Computed values

We ran PET-OMat-S (machine-learned potential) on ordered Hf$_{0.5}$Ti$_{0.5}$Ni$_2$ (space group F$\bar{4}$3m, cubic) and found that its incompressibility is 180 GPa.
We ran PBEsol on TiV$_5$ (space group P$\bar{3}$m1, trigonal) and found that its incompressibility is 177 GPa.
We ran PET-OMAD-S (machine-learned potential) on Zr5C (space group R-3m) and found that its incompressibility is 90 GPa.
When CsK2OCl (space group P4/mbm) is calculated with r2SCAN, the incompressibility is 20 GPa.
We ran PET-OMat-S+D3(BJ) (machine-learned potential) on Be3Zn5S5Se3 (space group P3m1) and found that its incompressibility is 76 GPa.
When SnPtGe (space group F$\bar{4}$3m, cubic) is calculated with PBEsol, the incompressibility is 117 GPa.
We ran SevenNet-0 (machine-learned potential) on Ag$_2$HgSiS$_3$Se (space group Cm, monoclinic) and found that its incompressibility is 47 GPa.
We ran PBEsol on Sc$_2$Co$_2$MnCuGe$_4$ (space group C222, orthorhombic) and found that its incompressibility is 138 GPa.
We ran PET-OMAD-S (machine-learned potential) on IrRh (space group R-3m) and found that its incompressibility is 335 GPa.
When GeInF$_5$ (space group C2/c, monoclinic) is calculated with PBEsol (remark: doubtful: it relaxed to a cell whose proportions differ from the given one's by over 8%), the incompressibility is 24 GPa.
We ran HSE06 on Ti$_4$MoWAl$_6$ (space group C2/m, monoclinic) and found that its incompressibility is 143 GPa.
We ran HSE06 on Ta$_8$NiSi$_3$ (space group P422, tetragonal) and found that its incompressibility is 233 GPa.
We ran PBEsol on Zr$_3$Hf$_2$AlC$_2$ (space group P3m1, trigonal) and found that its incompressibility is 132 GPa.
We ran PBEsol on ZrPdAl (space group P63/mmc) and found that its incompressibility is 143 GPa.
When InAl3Sb2P2 (space group P3m1) is calculated with PET-OMat-S (machine-learned potential), the incompressibility is 57 GPa.
When In$_5$Ga$_2$N$_7$ (space group R3m, rhombohedral) is calculated with PBEsol, the incompressibility is 145 GPa.
We ran PET-OMat-S (machine-learned potential) on Ca$_2$Pt$_2$CoNiP$_4$ (space group C222, orthorhombic) and found that its incompressibility is 115 GPa.
When KCu$_2$As$_2$ (space group I4/mmm, tetragonal) is calculated with PBEsol, the incompressibility is 69 GPa.
We ran MACE-MPA-0 (machine-learned potential) on Sc$_2$ZrNbGe$_2$ (space group P$\bar{4}$m2, tetragonal) and found that its incompressibility is 100 GPa.
We ran PET-MAD-S 1.6 (machine-learned potential) on Ga2AlB3N2Sb4 (space group Cm) and found that its incompressibility is 81 GPa.
We ran PET-OMat-S (machine-learned potential) on TiAu$_4$Al$_3$ (space group P4/mmm, tetragonal) and found that its incompressibility is 122 GPa.
When LiNbIrIn (space group F$\bar{4}$3m, cubic) is calculated with PET-MAD-S 1.6+D3(BJ) (machine-learned potential), the incompressibility is 170 GPa.
When CsZnAs (space group P6$_3$/mmc, hexagonal) is calculated with PET-OMAD-S (machine-learned potential), the incompressibility is 32 GPa.
When Mg$_2$Si$_2$As$_3$P (space group C2, monoclinic) is calculated with PET-OMAD-S (machine-learned potential), the incompressibility is 63 GPa.